Relaxed structures from a DFT study of interstitial O near the interface of ZrO2/SiO2 on Si(001)

They can include metastable forms and reference structures, such as a clean host or a free molecule. Learned potentials proposed many of the starting structures, and made any amorphous part.

A periodic cell (H4O131Si122Zr33), relaxed in r2SCAN:
290
Lattice="10.8885 0 0 0 10.8885 0 1.0815 -0.3679 38.1182" pbc="T T T"
O 2.845 2.716 0.255
Si 4.028 3.834 0.264
Si 1.959 6.965 0.346
O 8.307 8.093 0.33
Si 9.456 9.235 0.281
Si 4.078 9.327 0.318
Si 1.578 1.706 0.399
Si 7.526 1.778 0.524
Si 7.181 6.939 0.496
Si 9.194 3.567 0.593
Si 2.83 -0.001 1.588
Si 0.24 8.104 1.589
Si 8.469 0.005 1.744
Si 5.681 2.746 1.662
Si 5.601 8.181 1.738
Si 8.302 5.346 1.82
Si 3.016 5.426 1.754
Si 0.087 2.732 1.876
Si 4.263 1.335 2.955
Si 9.77 6.759 3.013
Si 1.531 9.506 3.002
Si 7.013 9.543 3.041
Si 1.552 4.117 3.079
Si 4.327 6.788 3.13
Si 9.768 1.274 3.217
Si 6.918 4.069 3.172
Si 5.618 0.002 4.403
Si 2.926 2.694 4.394
Si 8.386 8.138 4.392
Si 2.902 8.168 4.418
Si 8.338 2.683 4.482
Si 5.629 5.44 4.548
Si 0.202 5.451 4.469
Si 0.25 10.806 4.512
Si 1.596 1.34 5.807
Si 6.968 1.332 5.805
Si 4.241 4.05 5.814
Si 9.724 4.064 5.807
Si 1.557 6.814 5.801
Si 7.041 6.806 5.822
Si 4.278 9.52 5.785
Si 9.724 9.469 5.81
Si 8.353 -0.034 7.148
Si 2.941 -0.01 7.195
Si 0.207 2.698 7.17
Si 5.625 2.703 7.173
Si 2.9 5.439 7.166
Si 8.379 5.424 7.199
Si 11.08 8.13 7.195
Si 5.652 8.163 7.172
Si 9.706 1.332 8.507
Si 1.552 4.086 8.526
Si 6.988 4.055 8.53
Si 4.285 6.78 8.521
Si 1.559 9.499 8.528
Si 7.018 9.516 8.537
Si 4.301 1.354 8.556
Si 9.731 6.782 8.569
Si 5.684 -0.001 9.91
Si 11.046 -0.049 9.872
Si 8.338 2.679 9.897
Si 2.944 2.757 9.885
Si 5.638 5.419 9.906
Si 11.086 5.415 9.927
Si 8.356 8.148 9.925
Si 2.94 8.152 9.896
Si 1.55 1.351 11.117
Si 9.673 4.057 11.239
Si 4.345 9.506 11.235
Si 7.015 1.332 11.329
Si 4.308 4.077 11.317
Si 1.576 6.793 11.255
Si 6.979 6.785 11.269
Si 9.695 9.51 11.308
Si 2.958 0.058 12.455
Si 11.051 2.628 12.491
Si 8.327 5.427 12.638
Si 11.1 8.144 12.627
Si 8.319 -0.066 12.747
Si 5.67 2.704 12.714
Si 2.955 5.49 12.654
Si 5.671 8.156 12.683
Si 1.52 4.02 13.759
Si 1.66 9.576 13.789
Si 4.269 1.286 13.982
Si 9.772 1.295 13.978
Si 9.726 6.787 13.98
Si 7 4.089 14.094
Si 4.241 6.896 14.094
Si 6.993 9.455 14.204
Si 2.615 2.502 15.132
Si 10.936 5.161 15.139
Si 0.547 0.151 15.224
Si 8.716 2.93 15.27
Si 3.267 8.751 15.283
Si 5.09 10.38 15.299
Si 5.83 5.741 15.386
Si 8.242 7.822 15.524
O 1.554 1.366 15.631
O 9.84 4.054 15.7
O 7.054 6.74 15.784
H 0.85 5.794 16.204
O 3.042 3.318 16.453
O 8.178 2.152 16.586
O 11.195 10.209 16.604
H 5.376 -0.071 16.693
O 2.478 8.624 16.727
O 5.076 5.42 16.779
O 8.915 8.085 16.984
Si 1.28 9.338 17.608
O 6.489 3.585 17.865
Si 2.578 3.366 18.022
O 10.019 5.898 17.992
Si 7.85 2.725 18.087
O 1.06 3.979 18.098
Si 5.312 4.65 18.192
Si 9.777 7.482 18.256
O 11.223 8.21 18.256
O 9.232 3.47 18.524
O 2.65 1.872 18.591
O 3.828 4.183 18.678
Si 10.5 4.5 18.707
O 1.973 10.251 18.726
O 7.392 1.546 19.05
O 5.945 5.576 19.34
Si 2.069 0.744 19.596
O 8.986 7.739 19.652
O 0.569 1.244 19.955
O 6.635 10.106 20.031
Si 7.518 0.561 20.33
O 10.743 4.782 20.253
O 9.12 0.28 20.44
O 2.966 0.564 20.906
Si 6.407 5.221 20.871
Si 10.372 1.032 21.122
O 7.854 4.556 21.075
Si 9.213 8.027 21.257
Zr 5.97 8.844 21.412
O 5.319 4.175 21.493
O 6.404 6.694 21.549
O 10.431 8.964 21.523
O 7.094 1.214 21.727
O 3.275 5.752 21.725
O 4.113 8.23 21.837
O 10.026 2.434 21.909
Zr 9.736 4.48 21.906
O 9.34 6.624 22.107
O 7.895 8.639 22.078
O 2.903 3.136 22.203
O 1.539 7.654 22.223
Si 3.926 4.37 22.266
O 10.986 0.277 22.414
Si 3.023 7.184 22.427
O 5.312 10.348 22.659
Zr 3.205 1.03 22.855
O 11.325 4.818 23.196
Zr 0.682 9.216 23.177
O 2.567 9.949 23.344
Zr 7.615 6.689 23.414
Zr 6.604 0.874 23.652
O 4.925 1.997 23.689
O 1.621 1.802 23.795
O 3.879 4.608 23.913
O 6.493 5.059 23.901
O 8.883 4.891 23.984
Zr 10.444 1.538 24.083
O 8.43 2.02 24.078
O 3.37 7.23 24.089
O 5.897 7.679 24.067
Zr 1.874 3.829 24.236
Zr 4.422 9.238 24.252
Zr 10.443 6.022 24.848
O 11.475 7.834 24.752
O 10.655 10.601 24.833
O 8.753 7.478 24.877
O 6.252 10.164 24.979
O 3.731 0.325 25.141
Zr 7.526 3.646 25.137
Zr 5.053 5.969 25.076
O 11.015 3.11 25.336
O 1.415 5.48 25.545
O 6.611 1.7 25.649
Zr 4.564 2.231 25.856
O 2.731 3.033 25.986
O 5.602 4.04 26.022
Zr 2.153 7.32 26.126
O 3.741 8.764 26.138
O 6.725 6.283 26.421
O 3.785 6.046 26.614
O 8.601 9.778 26.623
O 9.812 6.005 26.715
Zr 6.794 -0.243 26.901
Zr 8.31 7.607 26.914
Zr 10.517 10.426 26.919
O 1.492 0.801 26.989
O 8.015 3.769 27.029
O 1.299 9.139 26.98
Zr 3.043 10.472 27.042
O 9.935 1.485 27.109
Zr 0.964 2.752 27.281
O 4.726 0.88 27.451
O 6.495 8.816 27.698
Zr 6.518 4.928 28.04
O 9.995 7.97 28.134
O 1.889 6.863 28.155
O 7.293 1.135 28.314
O 10.409 3.95 28.336
Zr 8.908 2.498 28.534
O 2.285 3.779 28.451
O 4.932 3.658 28.572
Zr 3.388 5.489 28.637
O 8.056 6.19 28.681
Zr 10 5.899 28.922
O 5.242 6.405 29
O 2.876 9.623 28.974
O 10.63 10.366 28.997
Zr 0.878 8.546 29.112
Zr 5.612 1.841 29.384
O 0.894 1.921 29.485
O 7.33 3.485 29.56
Zr 5.803 8.368 29.609
O 5.421 10.53 29.783
O 3.716 1.51 30.049
O 11.124 7.001 30.267
O 9.254 1.866 30.44
Zr 2.351 3.011 30.399
O 2.871 5.177 30.508
O 7.504 8.284 30.467
Zr 10.916 0.529 30.743
Zr 3.579 10.329 30.709
O 9.589 4.688 30.954
O 1.053 9.468 30.977
O 4.538 8.588 31.176
O 5.908 2.418 31.429
Zr 7.968 3.251 31.578
O 1.895 1.034 31.785
O 1.109 3.776 31.874
Si 7.846 8.433 32.05
O 3.634 3.501 32.16
Si 10.639 4.587 32.181
O 7.038 4.873 32.285
O 9.33 7.954 32.31
Zr 11.352 7.968 32.34
O 2.433 7.305 32.445
O 7.565 9.981 32.43
O 9.973 0.133 32.493
Si 4.852 2.605 32.659
Zr 2.668 5.378 32.65
O 11.228 5.918 32.844
O 6.715 7.531 32.826
O 3.002 9.896 32.814
O 7.896 1.737 32.871
Si 8.477 0.251 33.097
Si 2.684 0.541 33.142
O 4.196 1.171 33.064
O 9.822 3.651 33.296
O 4.782 6.044 33.276
Si 6.412 5.974 33.263
Zr 4.287 8.266 33.517
O 5.449 3.28 34.034
O 11.236 8.724 34.21
O 1.882 0.84 34.491
O 2.331 5.111 34.624
O 5.272 9.371 34.576
O 8.335 0.057 34.73
O 7.205 5.811 34.7
Si 9.996 3.465 34.928
O 3.23 7.553 35.157
O 11.502 2.916 35.361
O 8.821 2.515 35.495
Si 5.127 2.763 35.534
O 9.209 7.489 35.491
Si 1.953 1.982 35.619
O 3.503 2.52 35.595
O 9.633 4.914 35.552
Si 2.304 6.352 35.643
Si 10.732 8.094 35.572
Si 7.843 1.228 35.705
Si 8.474 6.058 35.651
O 6.241 1.583 35.76
O 11.692 6.878 36.044
O 5.428 3.781 36.816
O 10.793 9.192 36.841
O 1.851 1.265 37.103
O 2.741 5.748 37.142
O 8.179 0.742 37.233
O 7.843 5.981 37.179
H 5.782 9.498 37.205
H 10.812 3.673 37.426
O 4.079 7.786 38.092

A periodic cell (H4O131Si122Zr33, charge -1, net moment 1 μB), relaxed in r2SCAN:
290
Lattice="10.8885 0 0 0 10.8885 0 1.0815 -0.3679 38.1182" pbc="T T T"
O 2.993 2.64 0.248
Si 4.173 3.767 0.302
O 8.469 8.107 0.304
Si 9.599 9.281 0.335
Si 2.099 6.999 0.37
Si 1.82 1.542 0.55
Si 7.674 1.796 0.538
Si 4.232 9.303 0.457
Si 9.328 3.538 0.586
Si 7.334 6.991 0.633
Si 0.386 8.13 1.582
Si 8.588 0.016 1.745
Si 5.826 2.726 1.664
Si 3.151 5.412 1.702
Si 0.245 2.704 1.814
Si 8.48 5.338 1.811
Si 5.745 8.172 1.843
Si 3.032 10.833 1.76
Si 4.452 1.336 3.044
Si 9.927 6.764 3.028
Si 1.685 4.105 3.06
Si 1.659 9.467 3.083
Si 7.157 9.566 3.103
Si 9.903 1.287 3.205
Si 7.073 4.06 3.164
Si 4.437 6.744 3.161
Si 3.051 2.698 4.394
Si 8.525 8.13 4.397
Si 5.772 -0.003 4.468
Si 8.474 2.675 4.472
Si 0.347 5.437 4.459
Si 5.764 5.415 4.546
Si 3.028 8.122 4.453
Si 0.363 10.808 4.52
Si 1.718 1.339 5.814
Si 7.117 1.34 5.842
Si 4.365 4.041 5.829
Si 9.851 4.06 5.806
Si 1.677 6.786 5.835
Si 7.164 6.798 5.825
Si 4.399 9.5 5.811
Si 9.847 9.465 5.83
Si 3.052 -0.021 7.194
Si 8.478 -0.043 7.165
Si 0.323 2.69 7.166
Si 5.742 2.695 7.179
Si 3.023 5.421 7.18
Si 8.496 5.415 7.191
Si 0.308 8.117 7.199
Si 5.772 8.145 7.178
Si 9.825 1.327 8.522
Si 1.662 4.074 8.535
Si 7.098 4.053 8.536
Si 4.396 6.77 8.536
Si 1.666 9.492 8.536
Si 7.128 9.509 8.546
Si 4.41 1.345 8.561
Si 9.837 6.774 8.574
Si 11.154 -0.06 9.878
Si 5.784 -0.012 9.906
Si 3.046 2.742 9.884
Si 8.439 2.671 9.89
Si 0.298 5.404 9.921
Si 5.743 5.408 9.909
Si 3.042 8.142 9.896
Si 8.459 8.138 9.924
Si 1.649 1.345 11.127
Si 9.765 4.051 11.239
Si 4.436 9.507 11.237
Si 7.109 1.326 11.328
Si 4.404 4.068 11.32
Si 1.667 6.784 11.256
Si 7.074 6.782 11.273
Si 9.792 9.501 11.314
Si 3.052 0.051 12.456
Si 11.133 2.62 12.48
Si 8.417 5.422 12.628
Si 3.04 5.477 12.648
Si 11.189 8.131 12.625
Si 8.404 -0.074 12.739
Si 5.757 2.691 12.71
Si 5.752 8.15 12.67
Si 1.596 4.01 13.757
Si 1.74 9.573 13.789
Si 4.353 1.283 13.995
Si 9.845 1.297 13.977
Si 9.803 6.781 13.985
Si 7.079 4.091 14.086
Si 4.316 6.897 14.085
Si 7.064 9.451 14.195
Si 2.68 2.486 15.12
Si 11.006 5.148 15.131
Si 0.615 0.146 15.2
Si 8.786 2.934 15.255
Si 3.336 8.744 15.281
Si 5.161 10.365 15.3
Si 5.897 5.742 15.358
Si 8.294 7.818 15.497
O 1.631 1.345 15.647
O 9.915 4.043 15.728
O 7.118 6.731 15.809
H 0.912 5.773 16.21
O 3.068 3.312 16.46
O 8.22 2.167 16.582
O 11.239 10.204 16.589
H 5.451 -0.098 16.699
O 5.114 5.416 16.748
O 2.534 8.622 16.739
O 8.955 8.106 16.973
Si 1.318 9.333 17.583
O 6.504 3.587 17.88
Si 2.595 3.372 18.011
O 10.041 5.911 18.002
Si 7.869 2.732 18.065
O 1.077 3.983 18.127
Si 5.321 4.656 18.157
Si 9.805 7.5 18.233
O 11.256 8.22 18.266
O 2.661 1.889 18.619
O 9.236 3.481 18.551
O 3.841 4.197 18.67
Si 10.51 4.508 18.698
O 1.984 10.253 18.728
O 7.408 1.555 19.041
O 5.93 5.587 19.326
Si 2.054 0.748 19.579
O 8.994 7.749 19.636
O 11.434 1.245 19.936
O 6.6 10.128 20.02
Si 7.496 0.577 20.319
O 10.723 4.788 20.261
O 9.093 0.274 20.462
O 2.924 0.569 20.917
Si 6.344 5.226 20.857
Si 10.354 1.038 21.104
O 7.792 4.572 21.107
Si 9.166 8.029 21.237
Zr 5.919 8.856 21.373
O 5.252 4.183 21.483
O 6.321 6.698 21.547
O 10.357 8.986 21.555
O 7.058 1.224 21.72
O 3.217 5.769 21.721
O 9.988 2.434 21.906
Zr 9.687 4.493 21.877
O 4.063 8.254 21.893
O 7.829 8.629 22.045
O 9.287 6.632 22.101
O 2.821 3.156 22.194
O 1.481 7.671 22.218
Si 3.858 4.378 22.252
O 10.988 0.297 22.399
Si 2.961 7.195 22.43
O 5.289 10.345 22.644
Zr 3.123 1.047 22.849
O 11.252 4.849 23.2
Zr 11.509 9.229 23.176
Zr 7.545 6.685 23.387
O 2.507 9.961 23.351
Zr 6.543 0.891 23.635
O 4.861 2.009 23.658
O 1.551 1.834 23.804
O 3.811 4.609 23.904
O 6.42 5.062 23.903
Zr 10.371 1.558 24.043
O 8.809 4.908 23.983
O 8.361 2.046 24.073
O 3.294 7.221 24.096
O 5.833 7.677 24.077
Zr 1.797 3.855 24.226
Zr 4.371 9.238 24.219
O 11.401 7.841 24.747
Zr 10.355 6.04 24.847
O 10.542 10.617 24.813
O 8.667 7.503 24.858
O 6.169 10.189 24.983
O 3.659 0.36 25.118
Zr 7.461 3.666 25.142
Zr 4.979 5.977 25.068
O 10.919 3.124 25.318
O 6.535 1.723 25.64
O 1.319 5.49 25.567
Zr 4.484 2.26 25.815
O 2.65 3.052 25.969
O 5.532 4.059 26.023
Zr 2.087 7.336 26.109
O 3.659 8.789 26.109
O 6.636 6.311 26.415
O 3.705 6.031 26.613
O 8.487 9.811 26.633
O 9.673 6.012 26.704
Zr 6.677 -0.216 26.914
O 1.377 0.821 26.937
Zr 8.208 7.654 26.89
O 1.219 9.162 26.943
Zr 10.418 10.438 26.896
O 7.93 3.815 27.046
Zr 2.942 10.504 26.992
O 9.829 1.497 27.129
Zr 0.865 2.775 27.249
O 4.621 0.929 27.439
O 6.34 8.828 27.673
Zr 6.418 4.984 28.03
O 1.854 6.907 28.15
O 9.945 8.003 28.059
O 7.174 1.185 28.315
O 10.326 3.979 28.317
O 2.204 3.757 28.424
Zr 8.812 2.534 28.534
O 4.823 3.722 28.556
Zr 3.311 5.493 28.631
O 7.928 6.317 28.693
Zr 9.882 5.932 28.887
O 2.731 9.731 28.942
O 5.143 6.427 29.005
O 10.561 10.375 28.982
Zr 11.698 8.561 29.075
Zr 5.48 1.899 29.352
O 11.66 1.915 29.459
O 7.199 3.515 29.551
Zr 5.856 8.405 29.645
O 5.303 10.574 29.788
O 3.585 1.562 30.032
O 7.705 9.046 30.112
O 11.033 7.019 30.217
O 9.172 1.943 30.447
Zr 2.178 3.001 30.38
O 2.624 5.113 30.474
Zr 10.791 0.52 30.707
Zr 3.477 10.373 30.671
O 9.395 4.786 30.824
O 0.983 9.459 30.975
O 4.363 8.592 31.075
O 5.705 2.546 31.402
O 6.679 7.312 31.414
Zr 7.763 3.266 31.557
Si 7.823 8.536 31.645
O 1.775 0.973 31.827
O 11.708 3.741 31.852
Si 10.389 4.657 32.084
O 9.173 7.89 32.147
O 9.733 -0.071 32.315
O 3.377 3.445 32.28
O 6.848 4.901 32.328
Zr 11.157 8.038 32.314
O 4.411 6.038 32.431
O 2.238 7.317 32.495
Zr 2.373 5.299 32.565
Si 6.042 6.26 32.583
O 7.348 9.777 32.601
O 7.706 1.611 32.706
Si 4.705 2.641 32.696
O 11.067 5.94 32.77
O 3.038 9.886 32.88
Si 8.301 0.151 33.04
O 4.132 1.148 33.014
Si 2.616 0.529 33.172
O 9.399 3.859 33.175
Zr 4.01 8.035 33.255
O 5.909 7.377 33.757
O 5.427 3.229 34.044
O 11.143 8.826 34.161
O 1.884 0.795 34.566
O 2.299 5.158 34.612
O 8.402 0.112 34.677
Si 8.899 4.103 34.724
O 7.78 5.32 34.782
O 3.31 7.568 35.053
O 8.463 2.705 35.328
O 9.277 7.581 35.547
O 3.742 2.21 35.648
Si 5.273 2.653 35.566
H 1.425 3.718 35.615
Si 2.354 6.407 35.645
Si 10.785 8.238 35.602
Si 7.88 1.238 35.693
O 6.259 1.369 35.717
O 9.885 4.929 35.743
Si 2.253 1.672 35.885
Si 8.709 6.124 35.882
O 11.78 7.022 35.977
O 1.205 2.882 36.067
O 5.6 3.666 36.819
O 10.887 9.289 36.867
O 2.834 5.848 37.107
O 2.254 0.737 37.217
O 8.399 0.85 37.165
O 7.912 6.095 37.288
H 5.968 9.551 37.393
O 4.236 7.809 38.067

A periodic cell (H4O131Si122Zr33, charge -1, net moment 1 μB), relaxed in r2SCAN:
290
Lattice="10.8885 0 0 0 10.8885 0 1.0815 -0.3679 38.1182" pbc="T T T"
O 3.079 8.208 0.008
O 8.407 8.142 0.313
Si 9.552 9.292 0.335
Si 1.687 1.719 0.411
O 2.964 2.706 0.409
Si 4.096 3.87 0.428
Si 7.31 6.946 0.45
Si 2.08 6.976 0.373
Si 4.167 9.349 0.437
Si 7.573 1.807 0.581
Si 9.269 3.56 0.626
Si 2.898 0.018 1.65
Si 0.326 8.108 1.605
Si 5.71 8.145 1.743
Si 8.524 0.025 1.785
Si 5.758 2.762 1.767
Si 8.383 5.364 1.82
Si 0.161 2.713 1.882
Si 3.054 5.45 1.864
Si 4.332 1.342 3.026
Si 9.843 6.768 3.037
Si 1.605 9.506 3.045
Si 1.587 4.113 3.134
Si 7.08 9.537 3.072
Si 7.015 4.099 3.221
Si 4.407 6.81 3.184
Si 9.837 1.285 3.252
Si 5.685 -0.009 4.441
Si 2.981 2.704 4.436
Si 8.457 8.142 4.416
Si 8.42 2.699 4.519
Si 0.249 5.458 4.508
Si 2.98 8.186 4.461
Si 0.313 10.809 4.54
Si 5.704 5.453 4.588
Si 1.654 1.346 5.846
Si 7.036 1.339 5.83
Si 4.305 4.06 5.847
Si 1.623 6.819 5.828
Si 4.342 9.531 5.839
Si 9.787 9.474 5.841
Si 9.785 4.076 5.861
Si 7.109 6.82 5.862
Si 2.997 0.001 7.23
Si 8.415 -0.027 7.171
Si 0.269 2.704 7.204
Si 5.686 2.706 7.193
Si 2.961 5.447 7.191
Si 8.434 5.434 7.236
Si 0.255 8.134 7.217
Si 5.715 8.17 7.207
Si 9.762 1.338 8.538
Si 4.359 1.367 8.586
Si 1.613 4.095 8.556
Si 7.039 4.061 8.559
Si 4.34 6.787 8.552
Si 9.79 6.792 8.6
Si 1.613 9.506 8.558
Si 7.078 9.529 8.567
Si 5.738 0.009 9.93
Si 11.099 -0.045 9.896
Si 8.389 2.685 9.915
Si 3 2.766 9.909
Si 5.688 5.422 9.929
Si 11.14 5.421 9.948
Si 2.992 8.157 9.918
Si 8.413 8.158 9.947
Si 1.601 1.361 11.141
Si 4.357 4.086 11.346
Si 9.722 4.063 11.258
Si 1.624 6.8 11.28
Si 7.029 6.794 11.287
Si 4.392 9.52 11.254
Si 9.747 9.517 11.336
Si 7.065 1.341 11.352
Si 3.006 0.065 12.471
Si 11.094 2.635 12.504
Si 8.373 5.434 12.645
Si 11.148 8.148 12.646
Si 5.717 2.709 12.732
Si 2.999 5.497 12.674
Si 5.713 8.166 12.688
Si 8.365 -0.057 12.762
Si 1.56 4.025 13.778
Si 1.703 9.586 13.81
Si 4.314 1.294 14.003
Si 9.812 1.307 13.999
Si 9.764 6.792 13.995
Si 7.044 4.101 14.108
Si 4.284 6.912 14.105
Si 7.03 9.464 14.212
Si 2.652 2.501 15.138
Si 10.97 5.164 15.148
Si 0.584 0.159 15.229
Si 8.754 2.941 15.278
Si 3.309 8.762 15.297
Si 5.13 10.385 15.313
Si 5.868 5.755 15.377
Si 8.267 7.831 15.514
O 1.596 1.366 15.656
O 9.879 4.058 15.736
O 7.088 6.748 15.819
H 0.881 5.8 16.215
O 3.066 3.313 16.473
O 8.202 2.163 16.599
O 11.224 10.223 16.619
H 5.418 -0.072 16.71
O 5.085 5.423 16.759
O 2.52 8.645 16.754
O 8.946 8.118 16.976
Si 1.309 9.351 17.613
O 6.479 3.582 17.866
Si 2.582 3.379 18.026
O 10.024 5.919 17.997
Si 7.848 2.737 18.084
O 1.06 3.987 18.102
Si 5.309 4.661 18.17
Si 9.796 7.509 18.24
O 11.251 8.221 18.267
O 9.219 3.493 18.55
O 2.647 1.899 18.635
O 3.827 4.209 18.683
Si 10.499 4.515 18.693
O 1.98 10.265 18.754
O 7.384 1.567 19.064
O 5.952 5.592 19.312
Si 2.052 0.761 19.614
O 8.993 7.774 19.634
O 11.427 1.248 19.953
O 6.586 10.137 20.061
O 10.747 4.797 20.245
Si 7.477 0.591 20.349
O 9.077 0.299 20.475
Si 6.381 5.252 20.848
O 2.925 0.593 20.946
Si 10.343 1.052 21.121
O 7.827 4.592 21.093
Si 9.195 8.06 21.234
Zr 5.921 8.873 21.436
O 5.276 4.215 21.463
O 6.368 6.734 21.511
O 10.4 9.006 21.529
O 7.036 1.24 21.745
O 3.223 5.794 21.685
O 4.054 8.265 21.766
O 10.001 2.458 21.914
Zr 9.726 4.513 21.879
O 9.329 6.654 22.081
O 7.872 8.655 22.061
O 2.868 3.17 22.204
Si 3.882 4.416 22.229
O 1.493 7.69 22.22
O 10.959 0.304 22.417
Si 2.982 7.227 22.392
O 5.224 10.397 22.683
Zr 3.197 1.07 22.882
O 11.304 4.849 23.196
Zr 11.533 9.247 23.18
Zr 7.595 6.727 23.363
O 2.532 9.981 23.384
Zr 6.524 0.903 23.668
O 4.888 2.05 23.723
O 1.582 1.828 23.794
O 6.459 5.118 23.823
O 3.829 4.683 23.869
O 8.854 4.905 23.958
O 5.856 7.734 23.996
Zr 10.403 1.56 24.063
O 8.379 2.025 24.067
O 3.332 7.284 24.065
Zr 1.866 3.842 24.219
Zr 4.368 9.291 24.285
Zr 10.408 6.019 24.843
O 8.736 7.479 24.846
O 11.444 7.838 24.752
O 10.62 10.621 24.822
Zr 7.486 3.667 25.048
Zr 5.013 6.018 25.006
O 6.232 10.154 24.98
O 3.719 0.354 25.205
O 10.973 3.144 25.313
O 1.377 5.488 25.567
O 6.562 1.698 25.68
O 5.591 4.094 25.89
O 2.707 3.04 25.955
Zr 4.565 2.265 26.05
Zr 2.107 7.331 26.112
O 3.703 8.759 26.172
O 6.677 6.305 26.355
O 3.749 6.043 26.582
O 8.591 9.745 26.596
O 9.758 6.012 26.717
O 7.998 3.777 26.946
Zr 8.278 7.593 26.876
Zr 10.482 10.449 26.905
Zr 6.763 10.6 26.891
O 1.463 0.81 26.97
O 1.232 9.125 27.003
O 9.91 1.508 27.077
Zr 2.98 10.444 27.095
Zr 0.904 2.752 27.228
O 4.776 0.671 27.482
O 6.538 8.758 27.76
Zr 6.447 4.849 27.884
O 4.958 3.304 28.13
O 1.85 6.886 28.183
O 9.901 7.93 28.197
O 7.333 1.073 28.282
O 10.366 3.966 28.34
O 2.26 3.727 28.405
Zr 8.883 2.499 28.532
Zr 3.249 5.485 28.591
O 7.904 6.221 28.645
Zr 9.853 5.879 28.949
O 5.174 6.23 28.956
O 10.546 10.355 28.982
O 2.72 9.69 29.057
Zr 11.642 8.527 29.167
Zr 5.616 1.734 29.287
O 11.675 1.875 29.459
O 7.247 3.493 29.46
Zr 5.881 8.115 29.6
O 5.509 10.429 29.833
O 3.656 1.437 29.889
Zr 2.266 2.895 30.337
O 10.998 6.92 30.289
O 9.178 1.868 30.414
O 2.933 5.011 30.47
Zr 3.716 10.327 30.68
Zr 10.768 0.48 30.771
O 7.323 7.998 30.836
O 9.411 4.677 30.979
O 4.458 8.401 31.002
O 11.607 9.359 31.054
O 5.75 2.48 31.222
Zr 7.77 3.274 31.547
O 0.976 3.769 31.712
O 1.743 0.894 31.795
O 3.394 3.227 32.233
Si 10.515 4.535 32.157
O 9.708 0.013 32.442
O 6.866 4.787 32.395
O 2.322 7.212 32.388
Zr 11.107 7.899 32.413
Si 7.59 8.26 32.424
O 4.21 0.839 32.521
Si 4.747 2.4 32.513
Zr 2.551 5.188 32.599
O 9.114 7.852 32.65
O 7.706 1.667 32.688
O 7.302 9.834 32.731
O 11.141 5.85 32.83
O 3.003 9.73 32.79
O 4.534 5.908 32.859
Si 2.683 0.404 33.049
Si 8.257 0.225 33.132
Zr 4.078 7.871 33.092
O 6.364 7.439 33.238
O 9.863 3.585 33.334
Si 6.292 5.688 33.632
O 5.407 2.729 33.878
O 11.336 8.831 34.192
O 7.795 5.856 34.45
O 2.329 0.93 34.497
O 2.365 5.269 34.581
O 8.165 0.262 34.766
Si 10.274 3.498 34.942
O 5.571 4.929 34.89
O 3.587 7.567 35.024
O 11.798 2.963 35.234
Si 5.331 3.391 35.453
Si 2.288 2.139 35.6
O 9.218 2.496 35.6
O 10.021 4.961 35.584
Si 8.819 6.074 35.624
Si 2.569 6.456 35.637
O 9.512 7.537 35.589
Si 10.962 8.257 35.636
O 3.684 2.919 35.654
Si 7.958 1.497 35.79
O 6.567 2.275 35.876
O 1.176 7.172 36.081
O 10.938 9.334 36.907
O 2.109 1.34 37.04
O 5.454 4.025 37.095
O 2.964 5.813 37.106
O 8.073 5.984 37.101
O 8.205 0.825 37.269
H 5.881 9.559 37.344
H 10.906 3.625 37.452
